Simulation summary

[DFT (LDA)] orthorhombic Pb₃Si₂C₃ (space group Fmm2): DOS near EF (about ±0.2 eV) = 0.536 states/eV per atom
[DFT-r2SCAN] FePt4Zn (space group P4/mmm), -1.5% biaxial strain in the (001) plane: DOS near EF (about ±0.2 eV) = 0.485 states/eV per atom, near-EF spin polarization = -28.10 %, largest local magnetic moment (spin contribution) = 3.338 Bohr magnetons, orbital moment of the most magnetic element = 0.047 Bohr magnetons, average in-plane normal stress (+ tensile, − compressive) = -4.350 GPa
[DFT-r2SCAN] EuZnSbF (space group P4/nmm): DOS near EF (about ±0.2 eV) = 2.025 states/eV per atom, near-EF spin polarization = 99.01 %, largest local magnetic moment (spin contribution) = 6.550 Bohr magnetons
[DFT-PBEsol] tetragonal CoPtAs (space group P4/nmm): DOS near EF (about ±0.2 eV) = 0.270 states/eV per atom
[r2SCAN-L] orthorhombic Mo₃Pd₅ (space group Pmm2): DOS near EF (about ±0.2 eV) = 0.775 states/eV per atom
[DFT-HSE06] monoclinic MnFeCo₃PtNi₂ (space group P2/m): DOS near EF (about ±0.2 eV) = 0.324 states/eV per atom, near-EF spin polarization = -26.89 %, largest local magnetic moment (spin contribution) = 3.854 Bohr magnetons
[DFT-PBEsol] orthorhombic YAu₂Zn₅ (space group Immm), (001) biaxial strain, ε = +0.75%: DOS near EF (about ±0.2 eV) = 0.360 states/eV per atom, strain energy Es = 0.583 meV/atom, average in-plane normal stress (+ tensile, − compressive) = 0.813 GPa
[vdW-DF-C09] Fe2PtPd3Ni2 (space group Pmmm): DOS near EF (about ±0.2 eV) = 0.809 states/eV per atom, near-EF spin polarization = -61.69 %, largest local magnetic moment (spin contribution) = 3.093 Bohr magnetons